Calculated properties

Crystal, System, Method, Remark, Result
"hydroxylated monoclinic HfO2(-111), with 2.3 terminal OH and 2.3 bridging OH per nm², after adsorbing 4.6 HF per nm²", "removal of one surface atom as HfF4(g), 1.31 nm² cell", r2SCAN+rVV10, "not checked against measurements; a rebuilt layer, which a real surface needn't reach; an upper bound", "ΔE_removal at the most favorable site found, with any ligands drawn from the surface 8.42 eV"
"SiH(NMe2)3 adsorbed on Si(111), with one CH3 on each top Si atom", "coverage 0.87 per nm², intact", r2SCAN+rVV10, -, surface deformation energy 0.01 eV; deformation energy of the adsorbate 0.01 eV; adsorbate-surface interaction energy relative to the deformed fragments -0.49 eV; nonlocal dispersion component of E_ads -0.38 eV
wurtzite AlN doped with 8.33% In on the cation sites, "(0001) film under +1% biaxial strain, one quasirandom Al44In4N48 supercell, lowest of the unconstrained polarization-reversal paths found, 48 f.u. reversed", HSE06 on r2SCAN+rVV10 geometries, -, calculated band gap (at the transition state) 4.38 eV
O2 adsorbed on bare bixbyite-structured Y2O3(111), 0.52 intact molecules per nm², r2SCAN+rVV10, not checked against measurements, "adsorption energy, negative when adsorption is favourable -0.34 eV"